In incorporated on the Zn sublattice (InZn) (site 2 of 2) in Ga1 Hf2 Zn3 [Fmmm] (1 in every 18 substituted) was studied in r²SCAN+SOC (remark: doubtful: it includes the strain energy of another functional's geometry), where its substitution energy equals 0.50 eV.
Pb incorporated on the Ti sublattice (Pb_Ti) (site 1 of 4) in C2 N3 Ti4 V1 [R3m] (1 in every 16 substituted) was studied in SCAN+rVV10, where its D(E) averaged from about 0.4 eV below to about 0.4 eV above EF equals 0.390 states/eV per atom.
Within r2SCAN, Al3 Fe1 Ga3 Zn2 [P-62m] is found to have a crystallographic density Dx of 5.885 g/cm3, a mean nearest-neighbor separation of 2.526 angstrom, a lattice parameter a of 7.083 angstrom, a unit-cell edge length c of 3.096 angstrom, a mean separation ⟨d⟩ between aluminum and its 8 closest neighbors of 2.657 angstrom and a mean separation ⟨d⟩ between gallium and its 8 closest neighbors of 2.734 angstrom.
the Ag4 Cu1 (001) surface [C2/c] (slab thickness = 9.2 Å) was studied in LDA, where its electron work function equals 4.83 eV.
Within mTASK, the As2 In3 Sb1 (110) surface [Cmc2_1] (slab thickness = 4.3 Å) is found to have a computed bandgap energy of 2.63 eV.
Within BEEF-vdW, the Cr1 Ge2 Li1 O6 (001) surface [C2/c] (slab thickness = 10.2 Å) is found to have a maximum site-projected spin moment of 2.795 Bohr magnetons.
Within SOGGA, a neutral missing S atom (VS) (next to 1 Cu, 1 Ga and 2 Mn) in Cu1 Ga1 Mn1 S3 [P1] (36-atom supercell, referenced to the pure elements) (remark: doubtful: it includes the strain energy of another functional's geometry) is found to have an energy of formation of 3.11 eV.
Within MACE-MPA-0 (machine-learned potential), Ga4 In1 N6 Sc1 [Pmm2] is found to have a bulk elastic modulus of 139 GPa.
Within N12, a neutral Cd-on-Al antisite (site 1 of 2) in CdAl2S3Se [P1] (35-atom cell, from the pure elements) (remark: doubtful: it includes the strain energy of another functional's geometry) is found to have an energy of formation of 2.56 eV.
A 2D slab of As2 O1 S2 [P1] (1 monolayer) was studied in LDA, where its CBM effective mass equals 0.80 m0.
TaRh6Pt5 [Cmmm] was studied in PBEsol (remark: without LO-TO splitting), where its top zone-centre optical mode equals 218 cm^-1.
Ge4 Pt3 Ru1 Sr2 [P-4m2] was studied in HSE06, where its D(E) averaged from about 0.4 eV below to about 0.4 eV above EF equals 0.329 states/eV per atom.
the C1 N5 Nb4 Ta2 (100) surface [C2/m] (slab thickness = 5.6 Å) was studied in PBEsol, where its electron work function equals 3.55 eV.
Within PBEsol, Mg6 O8 Ti1 [Fm-3m] is found to have a Hill-averaged shear modulus GH of 101.8 GPa, a VRH Young's modulus of 246.0 GPa, a c11 of 248.5 GPa and a c12 of 86.43 GPa.
the Ge1 Nb1 Ru1 (11-20) surface [P-6m2] (slab thickness = 4.2 Å) was studied in HSE06 (remark: doubtful: it includes the strain energy of another functional's geometry), where its surface energy per unit area equals 2.27 J/m^2.
Mo1 S5 Se1 Ta2 [Cm] was studied in r²SCAN+rVV10, where its computed bandgap energy equals 0.00 eV.
Within MACE-MPA-0 (machine-learned potential), a neutral missing Cl atom (VCl) in Cd1 Cl6 In1 Rb1 [P312] (27-atom supercell, referenced to the pure elements) is found to have an energy of formation of 2.40 eV.
Within optB88-vdW, the Sb1 Sc1 Te1 (010) surface [Pnma] (slab thickness = 6.1 Å) (remark: doubtful: it includes the strain energy of another functional's geometry) is found to have a surface energy per unit area of 0.83 J/m^2.
Within WC, a (110) thin film of As2 Si1 Sr1 (thickness t ≈ 10 Å (ordered-cell indices), Sb substitution at the outermost As sites) is found to have an electron affinity of 3.28 eV.
Pt incorporated on the Ir sublattice (PtIr) in Ir1 Mo3 Ru1 W3 [R3] (1 in every 4 substituted) was studied in r²SCAN-L (remark: doubtful: it includes the strain energy of another functional's geometry), where its substitution energy equals 0.22 eV.
the Sb2 Si1 V4 (101) surface [I4/mcm] (slab thickness = 10.5 Å) was studied in r2SCAN, where its electron work function equals 4.29 eV.
P incorporated on the O sublattice (PO) in Mg3 O4 Zn1 [P-43m] (1 in every 16 substituted) was studied in PBEsol, where its substitution energy equals 6.82 eV.
Within PBEsol+SOC, the Fe4 Ni1 Pt3 (110) surface [P4/mmm] (slab thickness = 3.8 Å) is found to have a net magnetic moment μ of 1.75 μB per atom.
Within PBEsol, a neutral Ge-on-Si antisite (site 3 of 6) in Si8CGe7 [Cm] (32-atom cell) is found to have a D(E) averaged from about 0.4 eV below to about 0.4 eV above EF of 0.098 states/eV per atom.